With PBEsol on HSE06 geometries, we obtain for an Ir-for-Al substitution (Ir_{Al}) in wurtzite AlN (charge +1, spin 1/2, about C1 symmetry, nucleus: Al with 4 N at 1.87 to 1.88 Å, 3.25 Å from the atom with the most spin) (remark: the sign means little, as η is near 1) a quadrupole coupling constant C_Q(²⁷Al) of 2.26 MHz. With GGA-PBEsol, we obtain for the band of the rock of CH3 bonded to Si (the 3rd highest in wavenumber of 3 such; one mode per cell) at the reacting site after the step O-H* + SiMe3(NMe2) → O-SiMe3* + HNMe2 on hydroxylated wurtzite ZnO(0001), with 5.6 bridging OH per nm² (1.1 nm² cell) (remark: not checked against measurements; the slab has an unscreened polarization field; the product may have lower forms; rough, from few k-points) an infrared intensity per cell, sum of the two in-plane polarizations of 11 km/mol. Calculations on a La–P defect pair (La_{Hf}–P_{Si}) in zircon-type HfSiO4 (in its lowest form at each charge) with r²SCAN (remark: not checked against measurements) yield a relaxation volume in charge state 0 of 16.0 Å3, a biaxial strain coefficient of the formation energy, (001) plane, tensile strain positive, charge state q = 0 of -369 meV/%, a lowest slope of formation energy vs. tensile strain among defect orientations, uniaxial stress along [100], charge 0 of -176 meV/% and a strain sensitivity of the defect formation energy under [100] uniaxial tensile stress, signed maximum over orientations (q = 0) of -174 meV/%. Calculations on the band of the symmetric C-H stretch of CH3 bonded to N (6 modes per cell) at the reacting site after the step O-H* + Hf(NMe2)4 → O-Hf(NMe2)3* + HNMe2 on β-Si3N4(0001) with 6.0 OH/nm² and 6.0 NH/nm² (1.5 nm² cell) with r2SCAN+rVV10 (remark: not checked against measurements; the product may have lower forms) yield an IR intensity per cell from the dynamic dipole normal to the surface of 75 km/mol. Calculations on La,Mo-codoped polar orthorhombic ZrO2 (Pca2₁) with 12.5% La and 6.25% Mo on the cation sites (stress-free, one quasi-random Zr26La4Mo2O64 cell) with r²SCAN (remark: not checked against measurements) yield an average high-frequency dielectric constant ε_∞ of 5.08. Calculations on CHCHCCC* → CHCHC* + C2* on the Al/Cu-terminated η2-CuAl(001) surface, indexed with b < c < a with r2SCAN+rVV10//rev-vdW-DF2 (remark: not checked against measurements) yield a Δ_rE for separately adsorbed species of 0.87 eV. With rev-vdW-DF2, we obtain for the band of the antisymmetric In-C stretch of CH3 bonded to In (one mode per cell) at the reacting site after the step InMe3 → InMe2* + Me* on Rh(111) (clean) (1.0 nm² cell) (remark: such values missed their lab check in r2SCAN+rVV10; the product may have lower forms) a harm. freq. of 447 cm-1. Calculations on a Zn atom (bonded to 4 O; 3.60 Å from the defect) at an O vacancy (charge 0; the missing O was bonded to 2 Ga and 1 Zn; nearest metals Ga at 1.0 Å, Ga at 2.0 Å, Zn at 2.4 Å, Zn at 3.1 Å and Zn at 3.6 Å) in a-InGaZnO (In:Ga:Zn = 1:3:6) with HSE06 on r2SCAN geometries (remark: such values missed their lab check; a learned potential made the glass; the sign means little, as η is near 1) yield a ⁶⁷Zn quadrupolar coupling constant C_Q of 16.8 MHz.